Computed values

A (10-10)-oriented surface of Ni2AuIn in P6mm, #183 (film thickness 14.6 Å) was studied in hybrid DFT (HSE06), where its average DOS within approximately ±0.2 eV of the Fermi level equals 0.351 states/eV per atom.
Within HSE03, RbAlPH in P63mc is found to have a calculated band-gap energy of 2.79 eV.
Within r2SCAN+D3(BJ), MoReSe4 in Pmmn is found to have a heat of formation of -0.46 eV per atom.
LiFeSn2O6 in C2/c, #15 was studied in vdW-DF-cx (remark: not the ground state), where its max. atomic spin moment ms equals 4.020 μ_B.
A (0001)-oriented surface of Co3Zn2Ge2 in R-3m, #166 (film thickness 12.9 Å) was studied in DFT (PBEsol), where its work function Φ equals 4.27 eV.
Within EAM (force field), Co4Ni2Al9 in R3, #146 is found to have a highest Γ-point phonon frequency of the simulation cell of 341.3 cm^-1 and a ΔH_mix relative to Co2Al3 (P-3m1) and Ni2Al3 (P-3m1) of 0.432 meV atom⁻¹.
AuCoF6 in P-1, #2 was studied in TASK, where its max. atomic spin moment ms equals 3.221 μ_B.
A thin (111)-oriented layer of Fr2PtI6 (approximately 13 Å thick, indexed in the ordered unit cell, with Cs on the outermost Fr sites) was studied in DFT (PBEsol), where its conduction band minimum below the vacuum level equals 4.69 eV.